Calculated properties

Compound & Symmetry & Case & experiment & Method & Remark & Result \\
\hline
intermetallic CaLa$_2$Zn & P4/mmm, No. 123 & - & - & PBEsol & - & electron-phonon resistivity at 300 K 75.0 uOhm cm \\
SnZn$_2$GeP$_4$ & I$\bar{4}$, No. 82 & - & - & PBEsol & - & lowest ω$_{opt}$(Γ) (< 0 if imaginary) 85.72 cm^-1 \\
GaAl3N3As & Cm & at 8 GPa & - & HSE06 & - & mean atomic volume 12.6 A^3/atom \\
CsZn4BiAs2 & P4/mmm & at 0.5 GPa & - & SCAN & - & calculated E$_{gap}$ 0.00 eV \\
intermetallic AuSn$_2$In & I4/mmm, No. 139 & - & - & HSE06 & doubtful: it includes the strain energy of another functional's geometry & formation energy 0.09 eV atom⁻¹ \\
potassium lithium lead oxide K$_2$Li$_2$PbO$_4$ & C2/m, No. 12 & - & - & LDA & - & effective mass of electrons 0.43 m₀ \\
intermetallic HfMo$_5$Ga$_2$ & P$\bar{4}$m2, No. 115 & - & - & PBEsol & - & formation energy -0.18 eV atom⁻¹ \\
intermetallic Mo$_3$In & P4/mmm, No. 123 & - & - & HSE12s & - & elastic tensor component C$_{13}$ 131.9 GPa; elastic tensor component C$_{33}$ 232.4 GPa; elastic tensor component C$_{44}$ 118.1 GPa; Voigt-Reuss-Hill Poisson ratio ν$_{VRH}$ 0.278; longitudinal wave speed c$_L$ in a polycrystal 5.483 km/s; transverse acoustic velocity v$_T$ in polycrystalline form 3.041 km/s \\
ordered K$_{0.5}$Rb$_{0.5}$Au & P4/mmm, No. 123 & - & - & PBEsol & - & formation energy -0.11 eV atom⁻¹ \\
InAl2P2As & I-4m2 & -4.5% biaxial strain in the (110) plane & - & evGW@r²SCAN & - & calculated smallest direct gap 2.241 eV \\
rubidium aluminum fluoride RbAlF$_4$ & P4/mmm, No. 123 & - & - & PET-MAD-S 1.6 (machine-learned potential) & - & lowest ω$_{opt}$(Γ) (< 0 if imaginary) 84.81 cm^-1 \\
CaRb$_2$Cl$_2$Br$_2$ & I4/mmm, No. 139 & - & - & LDA & - & direction-averaged optical dielectric constant 2.722; directionally averaged long-wavelength refractive index 1.650; birefringence n$_∥$ − n$_⊥$ relative to the optic axis 0.017 \\
diamond (C) & - & +3% biaxial strain in the (110) plane, other dimensions held & unstrained C (diamond, Fd-3m): smallest direct gap = 7.3 eV (298 K) & HSE06 & - & calculated smallest direct gap 6.199 eV \\
barium strontium tin germanide BaSr$_3$SnGe$_3$ & Pmm2, No. 25 & - & - & r2SCAN & - & mean atomic volume 31.6 A^3/atom \\
strontium aluminum oxide Sr$_3$Al$_2$O$_6$ & I4/mmm, No. 139 & - & - & PBEsol & - & elastic tensor component C$_{13}$ 63.07 GPa; elastic tensor component C$_{33}$ 237.7 GPa; elastic tensor component C$_{44}$ 71.15 GPa; Voigt-Reuss-Hill Poisson ratio ν$_{VRH}$ 0.262; longitudinal wave speed c$_L$ in a polycrystal 6.878 km/s; transverse acoustic velocity v$_T$ in polycrystalline form 3.904 km/s \\
lithium magnesium antimonide LiMgSb & P6$_3$mc, No. 186 & - & - & r²SCANh & - & calculated smallest direct gap 2.420 eV \\
Rh2CuV & Fm-3m & - & - & PBEsol+SOC & - & average v$_F$ 2.502 10⁵ m/s \\
Ca2La2Ru & P4/mmm & - & - & r2SCAN & - & DOS within ~0.2 eV of E$_F$ 0.891 states/eV per atom; ħω_p (directional average) 2.694 eV; Drude plasma frequency for light polarized in the basal plane 2.813 eV; direction-averaged ρλ 28.34 10⁻¹⁶ Ω m²; bulk resistivity × MFP, basal plane 26.09 10⁻¹⁶ Ω m² \\
MgY3C & Pm-3m & +1% uniaxial strain along [110] & - & SevenNet-0 (machine-learned potential) & - & lowest ω$_{opt}$(Γ) (< 0 if imaginary) 95.74 cm^-1 \\
Pb3SSeTe & P3m1 & - & - & PET-OMat-S (machine-learned potential) & without LO-TO splitting & top zone-centre optical mode 174 cm^-1 \\
calcium bismuth zirconium oxide CaBi$_2$ZrO$_6$ & R3, No. 146 & at 3 GPa & - & r²SCAN+D3(BJ) & - & static ε$_r$ 38.3 \\
sodium lead tin chloride Na$_2$PbSnCl$_6$ & R3, No. 146 & -3% uniaxial strain along [0001], other dimensions held & - & PBEsol & without LO-TO splitting & top zone-centre optical mode 229 cm^-1 \\
intermetallic Sc$_6$Co$_3$NiZn$_2$ & I4mm, No. 107 & - & - & LDA & - & total magnetic moment per atom 0.00 Bohr magnetons per atom \\
PbCd$_2$SrTeSe$_3$ & Pm, No. 6 & - & - & PBEsol & - & lowest ω$_{opt}$(Γ) (< 0 if imaginary) 32.21 cm^-1; direction-averaged optical dielectric constant 8.376; directionally averaged long-wavelength refractive index 2.894 \\